Simulation summary

With ωB97M-V/SMD//B3LYP-D4, we obtain for the third transition state in the aqueous oxidation of the In-As bond of In(OH)2(H2O)-AsH2 (a cluster model of InAs) by H2O2 (1 further explicit water, etchant at 1 mol/L, multistep oxidation; at this point: In-As breaks) a In-As Wiberg bond order (bond to the leaving group) of 0.23, an intrinsic atomic orbital charge on the central In of 1.51 e and an intrinsic atomic orbital charge on the leaving As of 0.64 e.